We ran GGA-PBEsol on NaAgSe (space group Cmme) and found that its formation energy from the elements is -0.51 eV atom⁻¹.

When NbMo2Se2Te4 (space group No. 156) is calculated with BEEF-vdW, the formation energy from the elements is -0.43 eV atom⁻¹.

When Rb2I3BrF2 (space group No. 63) (Amm2 configuration, 50% heteroatomic pairs) is calculated with HSE, the formation energy from the elements is -1.43 eV atom⁻¹.

When In3BSb4 (space group No. 38) is calculated with LAK (remark: doubtful: it includes the strain energy of another functional's geometry), the formation energy from the elements is 0.06 eV atom⁻¹.

We ran PET-OMat-S (machine-learned potential) on SnNi4S4 (space group No. 121) and found that its formation energy from the elements is -0.09 eV atom⁻¹.

When Mn16SnGe (space group No. 12) is calculated with r²SCAN+rVV10 (remark: doubtful: it includes the strain energy of another functional's geometry), the formation energy from the elements is 0.44 eV atom⁻¹.

When Fe3MnNi12 (space group No. 123) is calculated with GGA-PBEsol, the formation energy from the elements is -0.09 eV atom⁻¹.

We ran MACE-MPA-0 (machine-learned potential) on Zn3In3Si2TaO14 (space group P321) and found that its formation energy from the elements is -2.09 eV atom⁻¹.

We ran HSE on MnPd2Pt9 (space group No. 123) (remark: doubtful) and found that its formation energy from the elements is -0.25 eV atom⁻¹.

We ran GGA-PBEsol on CuAuAgSn2 (space group P3m1) and found that its formation energy from the elements is 0.06 eV atom⁻¹.

When YNiAu4 (space group No. 216) is calculated with WC, the formation energy from the elements is -0.15 eV atom⁻¹.

We ran DFT-LDA on YPtP (space group No. 187) (remark: doubtful: it includes the strain energy of another functional's geometry) and found that its formation energy from the elements is -1.43 eV atom⁻¹.

We ran r²SCAN on LaSc6GaN8 (space group No. 12) and found that its formation energy from the elements is -1.75 eV atom⁻¹.

We ran WC on NaSrHfNbO6 (space group F-43m) and found that its formation energy from the elements is -3.17 eV atom⁻¹.

We ran HSE on CoMnO2F2 (space group Cmmm) (remark: not the ground state; doubtful: it includes the strain energy of another functional's geometry) and found that its formation energy from the elements is -1.94 eV atom⁻¹.

When CdFe3O4 (space group No. 166) is calculated with GGA-PBEsol, the formation energy from the elements is -0.77 eV atom⁻¹.

We ran mBEEF on TaPt2S3Se3 (space group No. 8) (remark: doubtful: it includes the strain energy of another functional's geometry) and found that its formation energy from the elements is -0.47 eV atom⁻¹.

When YAgAl (space group No. 44) is calculated with BLYP (remark: doubtful: it includes the strain energy of another functional's geometry), the formation energy from the elements is -0.50 eV atom⁻¹.

When Sc2Cd (space group No. 139) is calculated with AM05 (remark: doubtful: it includes the strain energy of another functional's geometry), the formation energy from the elements is -0.22 eV atom⁻¹.

We ran r²SCAN on cubic rubidium nickel trifluoride and found that its formation energy from the elements is -2.63 eV atom⁻¹.

We ran GGA-PBEsol on LiNbS3 (space group No. 38) and found that its formation energy from the elements is -0.81 eV atom⁻¹.

We ran GGA-PBEsol on BaLuCuAlO5 (space group P4mm) and found that its formation energy from the elements is -2.65 eV atom⁻¹.

We ran N12 on ScIn2Al2As5 (space group No. 160) (remark: doubtful: it includes the strain energy of another functional's geometry) and found that its formation energy from the elements is -0.30 eV atom⁻¹.

When NaInGeS4 (space group No. 82) is calculated with WC, the formation energy from the elements is -0.65 eV atom⁻¹.